Computed values

wurtzite AlN (P6_3mc, No. 186), Ta_Al, spin state with total moment 0 μB for defect charge +2 and 1 μB for defect charge +1 by HISS (remark: such values missed their lab check) -> emission width at 0 K (electron capture at charge +2) 0.50 eV, emission width at 0 K (hole capture at charge +1) 0.53 eV
HfSiO4 (I41/amd), Bi on Hf's site, net spin 0 μB at charge +1 and 1 μB at charge 0 by DD-r2SCAN (remark: such values missed their lab check) -> emission width at 0 K (electron capture at charge +1) 0.68 eV, emission width at 0 K (hole capture at charge 0) 0.60 eV
β-Ga2O3 (C2/m), Au on Ga's site, on the Ga site with 6 O neighbours at a mean 2.00 Å, net spin 1 μB at charge -1 and 0 μB at charge -2 by DFT (r2SCAN) (remark: it has rearranged away from the named sites; one vibration describes it poorly; the host also self-traps holes; such values missed their lab check) -> emission width at 0 K (hole capture at charge -2) 0.39 eV
HfZrO4 (Pc, No. 7), (V_O–Sc_Hf) defect complex, O site, 2 Hf + 1 Zr neighbours at a mean 2.11 Å, net moment 1 μB at charge -2 and 0 μB at charge -3, metastable form at charge -2 by DD-r2SCAN (remark: the pair isn't bound at some charges; the host also self-traps holes; such values missed their lab check) -> emission width at 0 K (hole capture at charge -3) 0.42 eV
zinc blende ZnS (F-43m, No. 216), V_S, spin state with total moment 1 μB for defect charge -1 and 0 μB for defect charge -2 by hybrid DFT (HSE06) (remark: such values missed their lab check) -> emission width at 0 K (hole capture at charge -2) 0.25 eV
monoclinic HfO2 (P2_1/c, No. 14), (V_O–V_O) defect complex, at O sites with 4 Hf neighbors (average 2.20 Å) and 3 Hf neighbors (average 2.08 Å), spin moment 0 μB in the +2 charge state and 1 μB in the +1 charge state, with the +2 charge state in a metastable structure by hybrid DFT (HSE06) (remark: the pair isn't bound at some charges; such values missed their lab check) -> emission width at 0 K (electron capture at charge +2) 0.44 eV
diamond cubic Si, (Sn_Si–N_Si) defect complex, spin state with total moment 0 μB for defect charge +1 and 1 μB for defect charge 0 by DD-r2SCAN (remark: such values missed their lab check) -> emission width at 0 K (electron capture at charge +1) 0.05 eV, emission width at 0 K (hole capture at charge 0) 0.19 eV
alpha-Al2O3, N_O, spin state with total moment 1 μB for defect charge 0 and 0 μB for defect charge -1 by DFT (r2SCAN) (remark: such values missed their lab check) -> emission width at 0 K (electron capture at charge 0) 0.80 eV